NbSe3 (P21/m, no. 11), (10-2) facet by r²SCAN+rVV10 (remark: perhaps lowered by a distortion) -> surface energy 0.33 J/m2
ordered AgAlTe1.5Se0.5 (C2, no. 5), (11-1) facet by r²SCAN+rVV10 -> surface energy 0.44 J/m2
Ag3SbO4 (P-43n, no. 218), (100) facet by DFT-r2SCAN -> surface energy 0.42 J/m2
NiHg11Mg4S16 (Fmm2, no. 42), (010) facet by r²SCAN+rVV10 -> surface energy 0.47 J/m2
Ti6O2N (P-31m, no. 162), (10-10) facet by DFT-r2SCAN -> surface energy 2.12 J/m2
Mn3Ni12Sb (Im-3m), (111) surface by DFT-r2SCAN -> surface energy 1.94 J/m2
Ir2YSi (P63/mmc, no. 194), (11-24) facet by r²SCAN+rVV10 -> surface energy 2.18 J/m2
SnZrCu2 (P63/mmc, no. 194), (11-20) facet by DFT-PBEsol -> surface energy 1.51 J/m2
GdNaBr4 (P2/c, no. 13), (100) facet by r²SCAN+rVV10 -> surface energy 0.17 J/m2
HfZnN2 (Pna21, no. 33), (110) facet by r²SCAN+rVV10 -> surface energy 1.89 J/m2
La5CuBi3 (P63/mcm), (0001) surface by DFT-r2SCAN -> surface energy 0.77 J/m2
Pt2LiTe3 (P-3m1, no. 164), (0001) facet by r²SCAN+rVV10 -> surface energy 0.19 J/m2
Sc2GeN (P63/mmc, no. 194), (10-11) facet by DFT-r2SCAN -> surface energy 1.50 J/m2
Nb4Ge2C (Fd-3m), (211) surface by DFT-r2SCAN -> surface energy 2.06 J/m2
Ti2TcOs (Fm-3m), (211) surface by r²SCAN+rVV10 -> surface energy 3.42 J/m2
Co2FeB (Pnma, no. 62), (111) facet by DFT-r2SCAN -> surface energy 2.69 J/m2
NaScP2S6 (P-31c), (0001) surface by DFT-r2SCAN -> surface energy 0.03 J/m2
Pd6S (P-31c, no. 163), (11-21) facet by RPBE -> surface energy 0.89 J/m2
GaTiCo2 (Fm-3m, no. 225), (111) facet by DFT-r2SCAN -> surface energy 2.67 J/m2
AlIn2N3 (I-4m2, no. 119), (116) facet by r²SCAN+rVV10 -> surface energy 1.89 J/m2
AgSrSb (P63/mmc, no. 194), (10-12) facet by DFT-r2SCAN -> surface energy 0.68 J/m2
Sc3BiTe2 (Cmcm, no. 63), (011) facet by r²SCAN+rVV10 -> surface energy 0.94 J/m2
Al2Fe3V (P-3m1, no. 164), (10-12) facet by DFT-r2SCAN -> surface energy 2.15 J/m2
CrB-type ScSi (Cmcm), (101) surface by DFT-r2SCAN -> surface energy 1.32 J/m2
CuY (Pm-3m, no. 221), (111) facet by r²SCAN+rVV10 -> surface energy 1.46 J/m2
Sr8MnHf7N16 (C2/m), (001) surface by DFT-r2SCAN -> surface energy 1.66 J/m2
ZnLa2O4 (Cmce, no. 64), (001) facet by DFT-r2SCAN (remark: perhaps lowered by a distortion) -> surface energy 0.92 J/m2
C2HN7O6 (P21/c), (010) surface by r²SCAN+rVV10 -> surface energy 0.10 J/m2
Al4Cu15Ge (P4/mmm, no. 123), (001) facet by DFT-r2SCAN -> surface energy 1.39 J/m2
hexagonal WSi2 (P6222), (0001) surface by r²SCAN+rVV10 -> surface energy 2.33 J/m2
BiCaO3 (P21/c, no. 14), (100) facet by r²SCAN+rVV10 -> surface energy 0.99 J/m2
ZnAgPO4 (P63, no. 173), (11-20) facet by DFT-r2SCAN (remark: perhaps lowered by a distortion) -> surface energy 0.64 J/m2